Simulation summary

1. tetragonal BaTiO3(001) thin film (space group P4mm) with chromium (001) top and bottom electrodes shorted together, 17 cation planes thick, ending in BaO, bcc Cr strained to fit the film, started as one domain, polarity named as it started: r²SCAN+rVV10 (remark: not checked against measurements; the film split into two opposed domains, so its polarization and field are only means) out-of-plane strain εzz in the middle of the film (vs. bulk at the same in-plane lattice constants) -0.8 %
2. hexagonal La2O3 [P-3m1], C on O's site, net spin 2 μB at charge +2 and 1 μB at charge +1: r²SCAN (remark: one charge is never the lowest (negative U); this method missed its lab check) (+/2+) level relative to the valence band maximum 2.28 eV, (+/2+) level's depth below the conduction band minimum 1.95 eV
3. β2 phase of the otherwise clean GaAs(001)-(2×4) surface, reaction PH2* + H* → PH* + H2(g) (elimination from an adsorbed fragment; the group's H leaves with the other site's H) at a threefold atom at the trench's edge and the dimer atom that it bears (Ga-PH2 and As-H), A = 2.55 nm² per surface cell: rev-vdW-DF2//r²SCAN+rVV10 (remark: not checked against measurements; the path's product lies well above the lowest) activation energy of the reverse reaction starting from the adsorbed products 0.68 eV
4. AlCo [Pm-3m], (2 1 1) slab, Co site 1.12 Å under the highest surface atom, optimized 1×1 slab, 16.1 Å thick, cut between layers with spacing d = 1.15 Å, Co + Al termination at both top and bottom: r²SCAN out-of-plane displacement Δz from the bulk site (positive outward) 0.02 Å, in-plane displacement from the bulk position 0.01 Å, partial charge from Bader analysis -1.76 e, closest Co-Al contact 2.429 Å
5. wurtzite GaN [P63mc], S on N's site, charge +1, C3v symmetry, local vibrational mode: the 2nd highest of 2, 2-fold degenerate, in a phonon gap: r²SCAN (remark: its lab check passed, but had no case like this) harmonic vibrational wavenumber 404 cm-1, ω_harm (³²S → ³⁴S at the defect S atom) 395 cm-1
6. vapor-phase SiH2 insertion into a bond of W(CH3)6 producing W(SiH2CH3)(CH3)5: ωB97X-D3(BJ) distance in the product between the formerly bonded W and C atoms 3.58 Å, W–C Mayer bond order in the product (broken bond) 0.04, length of the new tungsten–silicon bond in the reaction product 2.52 Å, W–Si Mayer bond order in the product (new bond) 0.95, length of the new silicon–carbon bond in the reaction product 1.89 Å, Si–C Mayer bond order in the product (new bond) 1.09
7. the gas-phase ion-pair formation e⁻ + Fe(C6H6)(C4H6) → Fe(C6H6)⁻ + 1,3-C4H6⁺ + e⁻, ligand: butadiene: B2GP-PLYP-D3(BJ)//ωB97X-D3(BJ) (remark: not checked against measurements; the double hybrid and the other functionals disagree; a ground state's spin is unsure) reaction threshold energy from thermochemistry at 0 K 12.46 eV
8. alpha-Al2O3, pair made of a Zn substitutional on Al and an Y substitutional on Al, charge 0, spin 1/2, about C1 symmetry, nucleus: O with 3 Al at 1.87 to 1.98 Å, with the most spin: DD-PBE0 on HSE06 geometries ¹⁷O isotropic hyperfine coupling constant -56.6 MHz, ¹⁷O anisotropic HFCC A_aniso (A∥ = A_iso + 2A_aniso) -115 MHz, ¹⁷O nuclear quadrupole coupling e²Qq/h -12.1 MHz, spin-up minus spin-down electron count in the atom's Voronoi cell 0.721 electrons
9. rutile O2Sn [P4_2/mnm], pair made of a Zn substitutional on Sn and a N substitutional on O, charge +2, spin 1/2, about C1 symmetry, nucleus: Sn with 6 O at 2.03 to 2.30 Å, 3.34 Å from the atom with the most spin: r²SCAN on HSE06 geometries spin-up minus spin-down electron count in the atom's Voronoi cell 0.002 electrons
10. cubic CdTe, Te self-interstitial, total magnetization (μB): 1 for q = +1, 0 for q = 0: HISS + one-dimensional multiphonon theory with HSE06 coupling (remark: from an extrapolated curve; such values missed their lab check badly, and real capture can be far faster) direct multiphonon hole capture cross-section at room temperature, charge state 0 6.6e-16 cm²
11. reaction Al(Me-amd)(C2H5)2* → Al(Me-amd)(C2H5)* + C2H5* on Al-terminated NiAl(100), Me-amd: N,N'-dimethylacetamidinate: rev-vdW-DF2 transition-state Al–C bond length for the bond being broken 3.59 Å, ν‡ (magnitude of the imaginary frequency, fixed slab) 66 cm-1, ZPE correction to the forward barrier -0.04 eV
12. Mo substituting for Cu at the Σ5 (310)[001] symmetric tilt grain boundary in θ-CuAl2, areal solute density 1.1 atoms/nm²: r²SCAN + Landauer transport (remark: this method missed its lab check on pure metals' clean boundaries; may include another fault beside the boundary; a lower, rearranged form isn't counted; may not be converged) RA_doped − RA_clean 0.321 fΩ m², AR 0.823 fΩ m², average electron reflection coefficient 43.2 %, G/A (Landauer) 0.5255 ×10¹⁵ S/m²
13. the aqueous cleavage of the Ge-S bond of GeH2(OH)-SGeH3 (a cluster model of GeS2) by water, 3 further explicit waters, in pure water, an alternative to the lowest path found, associative path: LC-ωPBE-D3(BJ)/SMD//B3LYP-D4 (remark: this method missed its lab check; rough, as a constrained structure stands in for a saddle) maximum Gibbs energy rise from the reactants or any minimum to a later transition state at 25 °C 97.0 kJ mol⁻¹
14. amorphous InGaZnO_x (In/Ga/Zn molar ratio 3/1/2), O atom (bonded to 2 In and 1 Ga; 2.77 Å from the defect) at an O vacancy with one H 4.4 Å away (charge -1; as H on metal; the missing O was bonded to 3 In; the metals nearest to the vacant site are In at 1.5 Å, In at 2.2 Å, Ga at 2.5 Å, In at 2.7 Å and In at 3.5 Å): r²SCAN (remark: not checked against measurements; a learned potential made the glass; it may ionize in a larger cell; metals trap two of the electrons, and in HSE06 such forms are almost never as stable as charge +1; includes a lasting rearrangement of the glass; without the cell's charged background, about 0.2 eV higher per unit of positive charge; with the core hole its sign may differ) initial-state O 1s core-level shift (CLS) from the mean O binding energy in the defect-free film 0.03 eV, initial-state ΔBE(O 1s) vs. the same atom without the defect 0.09 eV
15. reaction Al(EtCp)Cl* → Al(EtCp)* + Cl* on Al/Ru-terminated RuAl(110): RPBE//rev-vdW-DF2 (remark: an adsorbate's ring lies on the surface, and has nearly left its metal) intrinsic activation energy of the surface step, from the adsorbed reactant 0.67 eV
16. zinc blende TeZn, vacant Te site, total magnetization (μB): 1 for q = +1, 0 for q = 0: r²SCAN (remark: one charge is never the lowest (negative U); this method missed its lab check) (0/+) level relative to the valence band maximum 0.29 eV, donor ionization energy (0/+) 1.51 eV
17. gas-phase abstraction reaction of SiCl(CH3)3 with NH2 to give SiCl(CH2)(CH3)2 and NH3: transition-state theory with Eckart tunneling on r²SCAN-D4//ωB97X-D3(BJ) base-10 logarithm of the limiting high-pressure rate constant k∞ in cm³ molecule⁻¹ s⁻¹ at 100 °C -14.2, base-10 logarithm of the limiting high-pressure rate constant k∞ in cm³ molecule⁻¹ s⁻¹ at 200 °C -14.0, base-10 logarithm of the limiting high-pressure rate constant k∞ in cm³ molecule⁻¹ s⁻¹ at 300 °C -13.8, base-10 logarithm of the limiting high-pressure rate constant k∞ in cm³ molecule⁻¹ s⁻¹ at 400 °C -13.7
18. non-crystalline In-Zn oxide of metal composition In:Zn = 1:2, O atom (neighbours Zn at 1.93 Å (which has 4 O), In at 2.06 Å (5 O), In at 2.14 Å (6 O); 3.21 Å from the defect) at an O vacancy holding one H (charge +1; as H on metal; the missing O was bonded to 3 Zn; nearest metals Zn at 1.7 Å, Zn at 1.8 Å, Zn at 2.7 Å, Zn at 2.9 Å and Zn at 3.2 Å): r²SCAN (remark: not checked against measurements; a learned potential made the glass; without the cell's charged background, about 0.2 eV higher per unit of positive charge; with the core hole its sign may differ) initial-state O 1s core-level shift (CLS) from the mean O binding energy in the defect-free film -0.92 eV, initial-state ΔBE(O 1s) vs. the same atom without the defect -0.50 eV
19. amorphous HfO2 with 6.7 OH per nm², surface O atom (bonded to 2 Hf, and to Hf of the adsorbate; 1.5 Å below the adsorbate-free surface's top heavy atom) beside the adsorbed product of the step O-H* + O-Hf(C5H5)(NMe2)2* → (O)2Hf(C5H5)(NMe2)* + HNMe2 (earlier: HfCp(NMe2)3 binds at O-H and loses NMe2 as HNMe2), coverage 0.84 per nm²: r²SCAN on r²SCAN+rVV10 geometries (remark: one small patch, and a learned potential made the glass; the product may have lower forms) initial-state Bader charge of O (no core hole) -1.31 e, Bader charge of O with the core hole (hole charge included) -0.79 e
20. rutile O2Ti [P4_2/mnm], Ru substitutional on Ti, charge 0, spin 1, about D2h symmetry, nucleus: Ru with 6 O at 1.94 to 2.00 Å, part of the defect and with the most spin: PBEsol on HSE06 geometries spin-up minus spin-down electron count in the atom's Voronoi cell 1.290 electrons
21. supported Rh_6 cluster on θ-TaN(0001) terminated by a complete NH layer at the next N positions, lowest total energy among the structures sampled, no cluster-surface reaction: GGA-PBEsol (remark: the same calculation in r2SCAN+rVV10 missed its lab check; includes a change of depth between the clusters; rests on an intact structure that is metastable against reacting with the surface; an idealized termination) fragmentation energy into adsorbed clusters of 3 and 3 atoms -1.59 eV
22. O2Si [P4_12_12], low cristobalite, [110] uniaxial tensile loading, transverse and shear stresses relaxed: r²SCAN (remark: the structure may change to another form before the highest stress; past the first instability in r2SCAN) dilatation at 15% applied strain in tension 20.6 %, dilatation at 15.3% applied strain in tension 20.8 %, dilatation at 15.6% applied strain in tension 20.8 %, dilatation at 16.2% applied strain in tension 20.9 %, dilatation at 17.5% applied strain in tension 21.0 %, dilatation at 20% applied strain in tension 21.5 %
23. H3PO4-mediated Si–O bond hydrolysis in Si(OSiH3)(OH)F–OSiH3 (SiO2 cluster model) in water, microsolvated by 3 extra waters, 1 mol/L etchant, associative route: ωB97M-V/SMD//B3LYP-D4 (remark: this method missed its lab check) Gibbs free energy change for forming the third intermediate (adduct) from the isolated reactants at 25 °C 54.8 kJ mol⁻¹
24. individual iridium adatom on the surface of monolayer 1T-HfS2: HSE06+D3(BJ)//r²SCAN+rVV10 (remark: the same calculation in r2SCAN+rVV10 missed its lab check on metal adatoms) ΔE_ads from the free atom (negative = exothermic) -4.742 eV